Relaxed structures from a DFT study of interstitial Si near the interface of SiO2 on Si(001) (model 3)

They can include metastable forms and reference structures, such as a clean host or a free molecule. Learned potentials proposed many of the starting structures, and made any amorphous part.

A periodic cell (H6O69Si134, charge +1, net moment 1 μB), relaxed in r2SCAN:
209
Lattice="10.8886 0 0 0 10.8886 0 0.5359 0.1607 30.0152" pbc="T T T"
O 8.325 2.7 0.244
O 2.816 8.189 0.153
Si 4.4 4.098 0.631
Si 1.664 7.096 0.605
Si 3.932 9.314 0.626
Si 1.285 1.285 0.718
Si 9.141 9.093 0.74
Si 7.252 1.559 0.77
Si 9.439 3.77 0.828
Si 7.452 7.374 0.762
Si 2.823 5.406 1.847
Si 5.58 8.207 1.939
Si 2.829 0.03 1.969
Si 8.324 5.515 1.959
Si 0.093 8.202 1.965
Si 5.676 2.764 2.053
Si 8.304 10.839 2.093
Si 0.048 2.619 2.178
Si 4.229 1.379 3.326
Si 1.493 4.085 3.321
Si 4.226 6.758 3.259
Si 1.458 9.562 3.345
Si 6.986 4.159 3.392
Si 9.715 6.784 3.369
Si 6.845 9.561 3.406
Si 9.634 1.261 3.516
Si 2.855 8.146 4.632
Si 2.86 2.734 4.689
Si 0.162 5.43 4.731
Si 5.563 5.464 4.718
Si 8.283 8.161 4.684
Si 5.534 0.036 4.762
Si 8.293 2.733 4.754
Si 0.15 10.842 4.816
Si 1.508 1.373 6.09
Si 6.917 1.387 6.107
Si 4.215 4.087 6.07
Si 9.682 4.072 6.092
Si 1.519 6.809 6.061
Si 6.935 6.818 6.078
Si 4.178 9.511 6.058
Si 9.635 9.486 6.105
Si 2.86 5.446 7.435
Si 8.301 5.436 7.425
Si 0.134 8.139 7.435
Si 5.564 8.18 7.431
Si 2.845 10.88 7.437
Si 8.289 10.889 7.442
Si 0.138 2.713 7.459
Si 5.565 2.741 7.454
Si 4.21 1.36 8.788
Si 9.651 1.351 8.818
Si 1.509 4.071 8.802
Si 6.947 4.089 8.808
Si 4.213 6.813 8.802
Si 9.67 6.777 8.792
Si 1.474 9.526 8.795
Si 6.919 9.543 8.804
Si 8.29 8.146 10.118
Si 2.862 2.701 10.165
Si 8.288 2.715 10.184
Si 5.579 5.449 10.152
Si 11.036 5.421 10.151
Si 2.851 8.188 10.158
Si 5.565 10.923 10.162
Si 11.012 10.873 10.173
Si 1.516 1.326 11.534
Si 4.235 4.068 11.511
Si 9.689 4.063 11.519
Si 1.5 6.798 11.499
Si 6.933 6.814 11.506
Si 9.619 9.502 11.492
Si 4.212 9.57 11.519
Si 6.89 1.385 11.568
Si 8.287 5.416 12.832
Si 2.921 5.469 12.839
Si 10.97 8.118 12.829
Si 5.597 8.23 12.843
Si 8.231 10.834 12.85
Si 11.052 2.685 12.872
Si 5.539 2.765 12.982
Si 2.863 10.877 12.954
Si 9.63 1.28 14.132
Si 1.55 4.115 14.168
Si 9.581 6.796 14.2
Si 4.293 6.856 14.192
Si 1.479 9.395 14.191
Si 6.97 4.144 14.298
Si 6.891 9.537 14.316
Si 4.204 1.357 14.392
Si 10.957 5.395 15.449
Si 8.278 2.611 15.529
Si 11.01 10.778 15.461
Si 3.067 3.042 15.634
Si 5.826 5.788 15.613
Si 2.836 8.04 15.57
Si 8.304 8.16 15.632
Si 5.56 10.893 15.779
O 1.139 1.012 16.176
Si 9.958 3.702 16.695
Si 4.659 4.298 16.82
Si 1.524 6.515 16.844
Si 3.996 9.534 16.935
Si 9.499 9.688 16.902
Si 7.312 1.084 17.054
Si 0.657 2.122 17.252
O 2.14 2.992 17.287
Si 6.979 7.086 17.279
O 8.4 10.804 17.313
O 5.816 3.352 17.449
H 3.053 10.424 17.673
H 9.665 4.165 18.058
Si 2.227 4.59 18.145
O 0.981 7.396 18.107
O 3.844 4.782 18.181
O 9.88 9.016 18.346
Si 5.431 8.488 18.409
O 11.142 1.335 18.589
O 7.236 1.731 18.575
Si 6.616 3.199 18.857
O 9.598 6.421 19.031
Si 10.58 7.718 19.015
O 7.699 4.388 19.06
Si 8.025 5.986 19.192
O 6.05 9.78 19.238
O 4.807 7.48 19.549
O 5.635 3.223 20.116
Si 10.86 1.261 20.188
O 9.281 1.165 20.541
O 11.096 8.125 20.485
O 4.691 0.816 20.612
O 7.683 6.384 20.733
Si 5.649 10.405 20.691
O 0.673 10.789 20.732
O 0.58 2.625 20.765
O 3.168 2.925 20.935
Si 4.668 2.366 21.089
Si 4.549 7.681 21.146
O 1.565 4.963 21.439
Si 10.936 9.447 21.411
O 7.004 10.871 21.417
O 3.024 7.246 21.452
O 4.846 9.241 21.493
Si 1.748 3.343 21.613
O 9.339 9.667 21.609
Si 8.571 0.203 21.651
O 5.509 6.749 22.04
Si 6.997 6.145 22.192
Si 2.322 6.085 22.337
O 5.229 2.549 22.593
O 6.962 4.567 22.581
O 0.781 9.211 22.817
O 8.782 0.873 23.093
O 1.577 2.807 23.115
O 3.47 5.252 23.111
O 1.354 6.733 23.441
O 7.73 6.956 23.38
Si 6.189 3.48 23.517
H 2.001 3.245 23.863
Si 0.667 8.093 23.981
O 7.186 2.522 24.342
O 10.024 7.757 24.271
Si 8.076 1.18 24.507
O 5.313 4.287 24.612
Si 3.919 5.092 24.649
Si 8.594 7.215 24.726
O 7.158 10.791 24.935
O 2.731 4.192 25.3
O 4.074 6.533 25.342
O 1.363 8.639 25.309
O 8.739 5.808 25.528
O 9.276 1.451 25.55
O 7.955 8.358 25.686
O 5.432 8.806 25.727
Si 6.872 9.54 25.937
H 2.867 10.59 25.897
O 0.748 2.677 26.159
Si 4.545 7.637 26.436
Si 2.163 9.437 26.466
Si 2.027 3.554 26.613
Si 10.146 2.231 26.66
O 9.363 3.611 27.011
Si 8.976 5.189 27.008
O 3.246 8.367 27.069
O 3.121 2.608 27.327
O 5.293 4.148 27.412
O 6.923 10.163 27.436
O 1.63 4.776 27.581
O 5.405 6.826 27.553
O 1.118 9.963 27.585
O 5.381 1.44 27.731
O 10.187 6.034 27.708
O 7.606 5.359 27.838
O 10.35 1.18 27.882
Si 4.572 2.811 28.006
Si 6.024 5.434 28.108
Si 6.148 0.224 28.494
Si 0.584 5.521 28.56
Si 11.022 10.763 28.588
O 9.914 9.731 29.179
O 1.387 6.717 29.291
H 7.697 7.301 29.344
O 5.085 10.193 29.302
O 7.211 0.917 29.487
O 4.415 3.1 29.595
O 10.92 4.437 29.615
H 2.344 2.376 29.73
O 5.769 5.34 29.713
O 0.933 0.338 29.911

A periodic cell (H6O69Si134, charge +1, net moment 1 μB), relaxed in r2SCAN:
209
Lattice="10.8886 0 0 0 10.8886 0 0.5359 0.1607 30.0152" pbc="T T T"
O 2.816 8.2 0.142
O 8.323 2.708 0.245
Si 4.418 4.111 0.635
Si 1.661 7.112 0.601
Si 3.939 9.321 0.612
Si 1.296 1.3 0.717
Si 9.151 9.1 0.748
Si 7.26 1.563 0.778
Si 9.433 3.782 0.83
Si 7.459 7.385 0.763
Si 2.825 5.416 1.836
Si 5.582 8.217 1.933
Si 2.842 0.042 1.96
Si 8.327 5.526 1.964
Si 0.101 8.214 1.973
Si 5.688 2.775 2.06
Si 8.313 10.848 2.099
Si 0.05 2.63 2.172
Si 4.233 1.39 3.322
Si 1.494 4.098 3.314
Si 4.225 6.769 3.251
Si 1.466 9.58 3.341
Si 6.992 4.173 3.397
Si 9.718 6.795 3.372
Si 6.844 9.572 3.402
Si 9.64 1.276 3.517
Si 2.857 8.16 4.627
Si 2.859 2.744 4.68
Si 0.165 5.439 4.73
Si 5.562 5.477 4.713
Si 8.281 8.173 4.681
Si 5.534 0.046 4.758
Si 8.298 2.746 4.756
Si 0.154 10.856 4.812
Si 1.508 1.388 6.087
Si 6.915 1.401 6.1
Si 4.214 4.097 6.059
Si 9.684 4.086 6.095
Si 1.521 6.823 6.054
Si 6.931 6.832 6.074
Si 4.176 9.524 6.056
Si 9.632 9.502 6.096
Si 5.559 2.752 7.446
Si 2.866 5.457 7.421
Si 8.296 5.452 7.421
Si 5.56 8.194 7.429
Si 11.016 8.151 7.423
Si 2.84 10.893 7.433
Si 8.284 10.905 7.434
Si 0.14 2.727 7.46
Si 4.2 1.375 8.782
Si 9.643 1.367 8.812
Si 1.516 4.091 8.792
Si 6.937 4.103 8.798
Si 4.213 6.816 8.796
Si 9.663 6.797 8.786
Si 1.463 9.535 8.784
Si 6.912 9.562 8.796
Si 11.039 5.441 10.133
Si 2.832 8.181 10.137
Si 8.283 8.169 10.111
Si 2.862 2.724 10.162
Si 8.28 2.737 10.172
Si 5.582 5.46 10.156
Si 5.548 10.934 10.155
Si 10.998 10.88 10.161
Si 1.498 1.344 11.504
Si 6.88 1.406 11.547
Si 4.233 4.09 11.521
Si 9.694 4.09 11.496
Si 1.483 6.81 11.505
Si 6.944 6.828 11.504
Si 9.609 9.514 11.496
Si 4.186 9.557 11.487
Si 11.03 2.697 12.846
Si 8.347 5.473 12.831
Si 10.949 8.124 12.846
Si 5.565 8.216 12.819
Si 8.21 10.858 12.832
Si 2.889 5.471 12.852
Si 2.819 10.86 12.893
Si 5.549 2.781 12.978
Si 9.594 1.319 14.116
Si 1.496 4.112 14.167
Si 4.244 6.88 14.2
Si 1.419 9.443 14.188
Si 4.167 1.32 14.292
Si 7.028 4.192 14.267
Si 9.615 6.819 14.298
Si 6.859 9.54 14.262
Si 3.007 2.933 15.543
Si 10.923 10.822 15.468
Si 8.333 2.693 15.551
Si 11.026 5.412 15.56
Si 5.848 5.825 15.568
Si 2.804 8.137 15.556
Si 8.255 8.239 15.647
Si 5.537 10.904 15.688
O 1.095 1.026 16.151
Si 4.934 3.925 16.289
Si 10.035 3.707 16.811
Si 1.677 6.559 16.891
Si 3.965 9.625 16.912
Si 7.187 1.192 16.957
Si 9.373 9.818 16.952
O 2.361 2.832 17.229
Si 0.792 2.128 17.297
Si 6.888 7.161 17.254
O 2.763 5.466 17.488
O 8.299 10.968 17.452
H 3.033 10.551 17.617
O 4.765 3.868 18.025
H 9.612 4.093 18.171
O 0.947 7.266 18.161
O 6.637 1.985 18.306
O 9.868 9.03 18.307
Si 5.33 8.523 18.404
Si 2.915 4.19 18.536
O 0.396 1.322 18.63
Si 6.13 3.379 18.933
O 7.305 4.49 18.898
O 9.467 6.428 18.938
Si 10.509 7.687 18.972
Si 7.883 6.029 19.137
O 5.965 9.784 19.262
O 4.736 7.471 19.531
Si 10.884 1.201 20.2
O 5.489 3.227 20.379
O 9.28 1.08 20.466
O 10.974 8.075 20.467
O 7.674 6.3 20.729
O 0.668 10.713 20.74
O 4.669 0.764 20.767
Si 5.627 10.353 20.75
O 0.544 2.548 20.865
Si 4.52 7.619 21.146
Si 4.625 2.265 21.373
O 3.099 2.716 21.437
Si 10.913 9.383 21.424
O 7.015 10.808 21.409
O 1.544 4.892 21.519
O 3.002 7.174 21.47
O 4.853 9.161 21.537
Si 8.571 0.197 21.649
O 9.343 9.666 21.714
Si 1.625 3.28 21.808
O 5.492 6.653 21.99
Si 6.987 6.086 22.195
Si 2.329 6.014 22.382
O 6.98 4.52 22.629
O 5.348 2.407 22.804
O 0.814 9.11 22.793
O 8.739 0.977 23.041
O 3.5 5.195 23.137
O 1.2 2.903 23.311
O 7.695 6.941 23.368
O 1.398 6.67 23.516
Si 6.263 3.46 23.641
H 1.702 3.27 24.046
Si 0.674 8.032 23.993
O 10.023 7.689 24.229
Si 8.144 1.197 24.525
O 7.293 2.577 24.508
O 5.355 4.301 24.678
Si 3.949 5.087 24.679
Si 8.584 7.187 24.705
O 7.229 10.795 24.93
O 4.108 6.553 25.321
O 1.319 8.619 25.33
O 2.764 4.21 25.359
O 9.399 1.395 25.52
O 8.71 5.78 25.511
O 7.98 8.348 25.666
O 5.465 8.826 25.727
H 2.845 10.572 25.85
Si 6.915 9.544 25.929
O 0.791 2.697 26.217
Si 4.575 7.649 26.424
Si 2.159 9.425 26.455
Si 10.186 2.218 26.663
Si 2.075 3.561 26.672
O 9.352 3.578 26.98
Si 8.985 5.162 26.986
O 3.264 8.371 27.046
O 3.164 2.591 27.353
O 5.321 4.149 27.428
O 6.966 10.163 27.432
O 5.433 6.83 27.539
O 10.224 6 27.645
O 1.142 9.967 27.592
O 5.431 1.441 27.731
O 1.696 4.774 27.657
O 10.366 1.179 27.898
O 7.636 5.355 27.85
Si 4.617 2.805 28.022
Si 6.051 5.441 28.112
Si 6.181 0.214 28.492
Si 0.594 5.529 28.562
Si 11.043 10.761 28.596
O 9.934 9.728 29.186
O 1.357 6.749 29.296
H 7.713 7.312 29.344
O 5.104 10.183 29.282
O 7.231 0.899 29.504
O 4.456 3.091 29.61
O 10.898 4.459 29.612
H 2.352 2.393 29.728
O 5.783 5.356 29.716
O 0.955 0.339 29.917

A periodic cell (H6O69Si134, charge +2), relaxed in r2SCAN:
209
Lattice="10.8886 0 0 0 10.8886 0 0.5359 0.1607 30.0152" pbc="T T T"
O 2.81 8.205 0.142
O 8.318 2.713 0.243
Si 4.415 4.108 0.634
Si 1.656 7.115 0.596
Si 3.934 9.324 0.609
Si 1.294 1.302 0.715
Si 9.148 9.102 0.746
Si 7.257 1.565 0.774
Si 9.429 3.786 0.824
Si 7.455 7.387 0.762
Si 2.821 5.418 1.831
Si 5.578 8.221 1.93
Si 2.84 0.047 1.96
Si 8.323 5.53 1.962
Si 0.097 8.217 1.971
Si 5.686 2.776 2.06
Si 8.311 10.852 2.096
Si 0.046 2.635 2.168
Si 4.22 6.774 3.247
Si 4.23 1.396 3.323
Si 1.489 4.103 3.309
Si 1.462 9.585 3.339
Si 6.987 4.177 3.396
Si 9.715 6.801 3.37
Si 6.84 9.577 3.397
Si 9.636 1.282 3.513
Si 2.854 8.165 4.622
Si 2.854 2.752 4.677
Si 0.162 5.445 4.727
Si 5.556 5.484 4.711
Si 8.277 8.18 4.677
Si 5.533 0.052 4.756
Si 8.295 2.751 4.752
Si 0.149 10.863 4.81
Si 1.504 1.395 6.083
Si 6.913 1.406 6.098
Si 4.205 4.109 6.059
Si 9.68 4.092 6.09
Si 1.517 6.83 6.051
Si 6.927 6.84 6.07
Si 4.173 9.53 6.051
Si 9.627 9.511 6.095
Si 5.554 2.761 7.437
Si 2.858 5.47 7.429
Si 8.293 5.46 7.415
Si 5.557 8.201 7.425
Si 11.013 8.159 7.418
Si 2.837 10.899 7.427
Si 8.282 10.913 7.436
Si 0.137 2.735 7.456
Si 4.197 1.386 8.773
Si 9.644 1.377 8.811
Si 1.502 4.102 8.796
Si 6.93 4.112 8.787
Si 4.21 6.834 8.801
Si 9.661 6.805 8.78
Si 1.462 9.541 8.779
Si 6.908 9.566 8.796
Si 5.545 0.058 10.146
Si 11.023 5.452 10.143
Si 2.83 8.202 10.146
Si 8.283 8.172 10.109
Si 2.858 2.734 10.153
Si 8.274 2.752 10.161
Si 5.58 5.47 10.152
Si 11.002 10.887 10.158
Si 1.499 1.357 11.499
Si 6.881 1.416 11.532
Si 4.226 4.102 11.511
Si 9.66 4.109 11.506
Si 1.482 6.82 11.506
Si 6.945 6.829 11.506
Si 9.61 9.52 11.488
Si 4.179 9.594 11.497
Si 11.006 2.7 12.817
Si 10.953 8.138 12.842
Si 5.573 8.239 12.795
Si 8.211 10.868 12.815
Si 2.885 5.472 12.855
Si 8.32 5.479 12.881
Si 2.827 10.911 12.925
Si 5.551 2.796 12.958
Si 9.598 1.321 14.099
Si 1.469 4.093 14.145
Si 4.263 6.898 14.177
Si 1.421 9.466 14.18
Si 6.868 9.549 14.241
Si 4.219 1.366 14.324
Si 6.992 4.158 14.297
Si 9.624 6.84 14.306
Si 8.342 2.673 15.547
Si 3 2.976 15.54
Si 2.83 8.173 15.537
Si 10.939 10.848 15.462
Si 11.02 5.396 15.554
Si 5.899 5.866 15.578
Si 8.277 8.278 15.638
Si 5.56 10.892 15.689
O 1.111 1.055 16.155
Si 4.288 4.642 16.482
Si 10.012 3.71 16.824
Si 1.693 6.572 16.822
Si 3.972 9.646 16.924
Si 7.213 1.163 16.951
Si 9.416 9.828 16.95
Si 0.748 2.122 17.315
O 2.322 2.853 17.31
O 2.944 5.427 17.342
Si 6.914 7.227 17.258
O 8.329 10.96 17.495
H 3.029 10.579 17.606
O 4.65 3.934 18.035
O 6.559 2.04 18.194
H 9.584 4.086 18.185
O 1.035 7.101 18.208
O 10.001 8.973 18.227
Si 5.333 8.544 18.414
O 0.353 1.31 18.636
Si 2.83 4.074 18.607
O 7.24 4.535 18.819
Si 6.08 3.416 18.87
O 9.481 6.409 18.905
Si 10.57 7.627 18.953
Si 7.886 6.048 19.117
O 5.98 9.787 19.278
O 4.725 7.469 19.508
Si 10.858 1.18 20.217
O 5.461 3.221 20.316
O 11.01 8.044 20.442
O 9.257 1.056 20.48
O 7.693 6.281 20.71
O 0.654 10.689 20.727
O 4.672 0.757 20.754
Si 5.621 10.341 20.772
O 0.533 2.526 20.874
Si 4.508 7.6 21.133
Si 4.62 2.263 21.342
O 3.09 2.721 21.343
O 2.998 7.129 21.444
Si 10.911 9.349 21.408
O 7.001 10.784 21.45
O 1.526 4.863 21.549
O 4.822 9.146 21.525
Si 8.567 0.15 21.664
O 9.329 9.611 21.659
Si 1.624 3.251 21.816
O 5.502 6.642 21.952
Si 6.996 6.077 22.181
Si 2.329 5.992 22.395
O 6.979 4.509 22.599
O 5.329 2.425 22.768
O 0.801 9.087 22.78
O 8.781 0.9 23.061
O 3.511 5.176 23.134
O 1.269 2.819 23.315
O 7.694 6.931 23.355
O 1.413 6.667 23.523
Si 6.266 3.452 23.619
Si 0.669 8.023 23.996
H 1.746 3.213 24.055
O 10.019 7.665 24.217
Si 8.152 1.171 24.527
O 7.303 2.55 24.45
O 5.367 4.284 24.668
Si 3.958 5.069 24.682
Si 8.578 7.175 24.701
O 7.219 10.786 24.934
O 4.117 6.538 25.315
O 1.304 8.629 25.325
O 2.768 4.192 25.353
O 9.392 1.391 25.53
O 8.697 5.768 25.505
O 7.976 8.341 25.655
O 5.459 8.816 25.726
H 2.848 10.565 25.85
Si 6.908 9.533 25.933
O 0.786 2.698 26.215
Si 4.57 7.639 26.423
Si 2.155 9.423 26.454
Si 10.183 2.217 26.67
Si 2.072 3.557 26.674
O 9.345 3.575 26.981
Si 8.979 5.159 26.985
O 3.252 8.355 27.034
O 3.159 2.587 27.358
O 5.316 4.147 27.426
O 6.962 10.153 27.434
O 5.426 6.826 27.541
O 1.695 4.777 27.649
O 10.222 5.999 27.633
O 1.142 9.966 27.593
O 5.431 1.439 27.726
O 10.369 1.181 27.905
O 7.632 5.356 27.85
Si 4.615 2.801 28.022
Si 6.046 5.438 28.112
Si 6.178 0.212 28.49
Si 0.59 5.533 28.554
Si 11.044 10.761 28.598
O 9.934 9.729 29.186
O 1.352 6.753 29.291
H 7.71 7.311 29.343
O 5.097 10.187 29.282
O 7.228 0.897 29.502
O 4.457 3.086 29.611
O 10.893 4.464 29.606
H 2.348 2.398 29.727
O 5.78 5.353 29.717
O 0.956 0.336 29.921

A periodic cell (H6O69Si134, charge +2), relaxed in r2SCAN:
209
Lattice="10.8886 0 0 0 10.8886 0 0.5359 0.1607 30.0152" pbc="T T T"
O 2.807 8.196 0.146
O 8.317 2.709 0.242
Si 4.399 4.101 0.641
Si 1.652 7.105 0.594
Si 3.927 9.319 0.614
Si 1.283 1.293 0.716
Si 9.136 9.098 0.741
Si 7.249 1.565 0.768
Si 9.432 3.78 0.819
Si 7.448 7.38 0.759
Si 2.815 5.415 1.839
Si 5.574 8.215 1.93
Si 2.832 0.04 1.961
Si 8.322 5.524 1.957
Si 0.09 8.211 1.963
Si 5.679 2.77 2.059
Si 8.302 10.848 2.091
Si 0.045 2.632 2.17
Si 4.22 6.768 3.248
Si 4.227 1.388 3.323
Si 1.487 4.097 3.315
Si 1.457 9.574 3.336
Si 6.986 4.171 3.392
Si 9.713 6.794 3.367
Si 6.838 9.57 3.397
Si 9.633 1.274 3.508
Si 2.854 8.159 4.622
Si 2.855 2.745 4.68
Si 8.295 2.745 4.748
Si 0.161 5.441 4.728
Si 5.558 5.478 4.709
Si 8.278 8.173 4.676
Si 5.532 0.045 4.756
Si 0.148 10.855 4.806
Si 1.504 1.385 6.081
Si 6.916 1.399 6.096
Si 4.209 4.102 6.059
Si 9.681 4.083 6.088
Si 1.521 6.823 6.051
Si 6.93 6.832 6.069
Si 4.175 9.522 6.05
Si 9.63 9.502 6.093
Si 5.562 2.756 7.436
Si 2.862 5.463 7.429
Si 8.297 5.452 7.413
Si 5.561 8.194 7.423
Si 11.02 8.154 7.418
Si 2.842 10.892 7.425
Si 8.287 10.906 7.434
Si 0.138 2.725 7.454
Si 4.205 1.38 8.767
Si 9.65 1.367 8.813
Si 1.505 4.091 8.793
Si 6.94 4.104 8.791
Si 4.218 6.825 8.8
Si 9.668 6.795 8.776
Si 1.47 9.534 8.78
Si 6.916 9.558 8.793
Si 5.555 0.054 10.14
Si 2.868 2.728 10.146
Si 11.026 5.44 10.141
Si 2.841 8.194 10.146
Si 8.293 8.163 10.102
Si 8.283 2.742 10.169
Si 5.592 5.464 10.153
Si 11.013 10.88 10.16
Si 1.516 1.353 11.497
Si 6.886 1.406 11.537
Si 4.234 4.094 11.507
Si 9.669 4.099 11.516
Si 1.492 6.803 11.498
Si 6.96 6.824 11.505
Si 9.622 9.507 11.483
Si 4.197 9.588 11.49
Si 11.038 2.703 12.823
Si 10.961 8.113 12.833
Si 5.595 8.242 12.789
Si 8.226 10.856 12.81
Si 2.906 5.474 12.852
Si 8.317 5.464 12.89
Si 2.848 10.905 12.916
Si 5.553 2.793 12.962
Si 9.621 1.315 14.079
Si 1.517 4.089 14.161
Si 4.293 6.895 14.162
Si 1.444 9.445 14.151
Si 6.894 9.537 14.246
Si 4.23 1.353 14.335
Si 6.965 4.168 14.314
Si 9.634 6.818 14.306
Si 10.953 10.809 15.422
Si 8.335 2.661 15.506
Si 2.879 8.185 15.512
Si 3.055 2.985 15.57
Si 11.05 5.386 15.561
Si 5.832 5.845 15.616
Si 8.28 8.235 15.643
Si 5.593 10.892 15.692
O 1.131 0.996 16.149
Si 4.341 4.556 16.685
Si 10.001 3.685 16.795
Si 1.718 6.618 16.801
Si 4.006 9.648 16.924
Si 9.449 9.784 16.918
Si 7.273 1.141 16.95
Si 0.674 2.045 17.282
Si 6.926 7.191 17.278
O 2.209 2.868 17.354
O 2.908 5.383 17.428
O 8.382 10.925 17.456
H 3.055 10.576 17.599
O 4.933 3.914 18.063
O 6.75 1.993 18.241
H 9.613 4.046 18.169
O 1.085 7.153 18.199
O 10.04 8.98 18.221
Si 5.365 8.551 18.422
Si 2.052 4.226 18.463
O 11.175 1.264 18.62
Si 6.269 3.397 18.874
O 7.463 4.494 18.852
O 9.548 6.417 18.916
Si 10.614 7.65 18.959
Si 7.959 6.038 19.138
O 5.99 9.809 19.282
O 4.725 7.497 19.513
Si 10.869 1.185 20.221
O 5.752 3.167 20.359
O 11.048 8.06 20.449
O 9.276 1.102 20.527
O 7.721 6.308 20.721
O 0.666 10.7 20.736
O 4.663 0.791 20.751
O 0.618 2.526 20.827
Si 5.618 10.377 20.769
O 3.201 2.931 20.978
Si 4.515 7.631 21.136
Si 4.683 2.335 21.244
Si 10.914 9.363 21.412
O 6.999 10.825 21.45
O 3.003 7.158 21.453
O 4.822 9.18 21.525
O 1.535 4.882 21.556
O 9.324 9.618 21.623
Si 8.569 0.163 21.672
Si 1.764 3.266 21.697
O 5.514 6.676 21.95
Si 7.003 6.098 22.182
Si 2.332 6.022 22.401
O 6.963 4.533 22.608
O 5.184 2.524 22.761
O 0.78 9.113 22.798
O 8.792 0.864 23.093
O 3.516 5.214 23.142
O 1.654 2.676 23.178
O 7.702 6.946 23.36
O 1.394 6.686 23.516
Si 6.211 3.477 23.599
H 2.052 3.132 23.932
Si 0.661 8.042 24.009
O 10.015 7.69 24.25
O 7.235 2.522 24.388
Si 8.105 1.164 24.525
O 5.367 4.324 24.686
Si 3.946 5.083 24.695
Si 8.571 7.188 24.715
O 7.172 10.78 24.931
O 2.761 4.165 25.323
O 1.318 8.64 25.33
O 4.062 6.54 25.357
O 8.694 5.781 25.516
O 9.318 1.414 25.553
O 7.954 8.347 25.667
O 5.433 8.806 25.735
Si 6.877 9.532 25.938
H 2.845 10.584 25.872
O 0.752 2.685 26.175
Si 4.54 7.644 26.45
Si 2.148 9.441 26.469
Si 2.035 3.55 26.639
Si 10.153 2.225 26.67
O 9.342 3.595 26.997
Si 8.959 5.173 26.999
O 3.236 8.376 27.068
O 3.116 2.597 27.361
O 5.275 4.153 27.433
O 6.934 10.163 27.434
O 1.641 4.787 27.589
O 5.399 6.83 27.564
O 1.121 9.978 27.597
O 5.391 1.444 27.73
O 10.183 6.022 27.671
O 7.6 5.353 27.845
O 10.354 1.192 27.906
Si 4.573 2.806 28.026
Si 6.018 5.436 28.12
Si 6.153 0.222 28.49
Si 0.575 5.53 28.547
Si 11.021 10.768 28.601
O 9.91 9.732 29.181
O 1.363 6.733 29.285
H 7.699 7.304 29.341
O 5.083 10.19 29.289
O 7.209 0.912 29.493
O 4.425 3.088 29.616
O 10.903 4.448 29.601
H 2.332 2.378 29.718
O 5.767 5.344 29.726
O 0.925 0.334 29.933
